Simulation summary

formula & symmetry & system & functional & remark & result \\
\hline
ordered Ga0.75Al0.25Sb & C222_1, #20 & neutral Ga-site vacancy (site 2 of 2), supercell size: 32 atoms & SCAN+rVV10 & - & calculated E_LUMO − E_HOMO 0.000 eV \\
Sc2FeAl4Ge2 (101) surface & I4/mmm, #139 & 7.8-Å-thick slab & rev-vdW-DF2 & - & mean density of states in a window of roughly ±0.2 eV centred on E_F 0.641 states/eV per atom \\
LaScZn2 & P4/mmm, #123 & neutral O interstitial, 32-atom cell, μ_i = μ_i(pure element) & MACE-MPA-0 (machine-learned potential) & - & E_form -4.61 eV \\
Co2NiCu (11-20) surface & P3m1, #156 & 7.4-Å-thick slab & vdW-DF-C09 & doubtful & spin polarization near E_F -73.47 % \\
Sb2AsSe2 & C2/m & - & HSE12s+SOC & - & calculated bandgap energy 0.28 eV \\
Zn2NI (001) surface & Pnma, #62 & 11.8-Å-thick slab & HISS & doubtful: it includes the strain energy of another functional's geometry & specific surface energy 0.78 J m-2 \\
Ru2RhAl3 & P4/mmm, #123 & Au on the Rh site, 1-in-4 replacement & AM05 & doubtful: it includes the strain energy of another functional's geometry & substitution energy E_sub 1.00 eV \\
RbKZnGe & Amm2, #38 & neutral Ge-site vacancy (site 1 of 2), supercell size: 32 atoms & AM05 & - & calculated largest E_g near the Fermi energy 0.277 eV; calculated E_LUMO − E_HOMO 0.000 eV \\
La2Pd6B (0001) surface & P-3m1, #164 & 21.2-Å-thick slab & GAM & - & mean density of states in a window of roughly ±0.2 eV centred on E_F 0.422 states/eV per atom \\
AuGa & Pnma & Pb substituting for Ga, 1 in 16 & WC & - & mean density of states in a window of roughly ±0.4 eV centred on E_F 0.288 states/eV per atom \\
scheelite-type CaMoO4 & I41/a & (001) surface, 8.5 Å film & r2SCAN meta-GGA & - & electron affinity χ 3.99 eV \\
Ba2MgSeO6 & Fm-3m, #225 & neutral Mg-site vacancy, supercell size: 40 atoms & r2SCAN+D3(BJ) & doubtful: the moment doesn't fit the electron count, so bands are partly filled on this k-mesh & net μ_spin per cell 1.55 μ_B; maximum local spin moment 0.100 μ_B \\
AuCu3-type TbTl3 & - & - & HSE06 hybrid DFT & not the ground state & calculated bandgap energy 0.00 eV \\
Hf3In4 & P4/mbm, #127 & Y on the Hf site (10-fold site), 1-in-12 replacement & DFT-LDA & - & mean density of states in a window of roughly ±0.4 eV centred on E_F 0.667 states/eV per atom \\
La2AgCu (110) surface & Pmc2_1, #26 & 7.3-Å-thick slab & r2SCAN meta-GGA & - & specific surface energy 1.05 J m-2 \\
Ca6Sn2NS & Fm-3m, #225 & Sr on the Ca site, 1-in-18 replacement & DFT (PBEsol) & - & mean density of states in a window of roughly ±0.4 eV centred on E_F 0.514 states/eV per atom \\
TaSi2 & P3_112, #151 & vanadium on the Si site, 1-in-18 replacement & HSE06 hybrid DFT & - & substitution energy E_sub 1.33 eV \\
YZrP2 & R-3m, #166 & - & HSE06 hybrid DFT & doubtful: it includes the strain energy of another functional's geometry & formation energy from the elements -1.70 eV atom⁻¹ \\
TaNb4Cu4Si4 & I4/m, #87 & - & DFT-LDA & - & mean density of states in a window of roughly ±0.4 eV centred on E_F 0.331 states/eV per atom \\
Ge3ZnO4 & Pm, #6 & - & rVV10 & - & formation energy from the elements -1.28 eV atom⁻¹ \\
LaGa3Al (100) surface & I4mm, #107 & 11.2-Å-thick slab & HSEsol & - & calculated bandgap energy 0.00 eV \\
K2SnI6 & P21/c & - & DFT (PBEsol) & - & volume 40.0 Å^3/atom \\
hexagonal VB2 (10-11) surface & - & 15.6-Å-thick slab & r2SCAN meta-GGA & - & mean nearest-neighbor separation 1.889 angstrom; geometric slab thickness excluding atomic radii 14.31 angstrom; minimum distance between any two atoms 1.663 angstrom \\
ScCuSnS3 & Cmc21 & (110) surface, 7.2 Å film & MACE-MPA-0 (machine-learned potential) & - & specific surface energy 0.30 J m-2 \\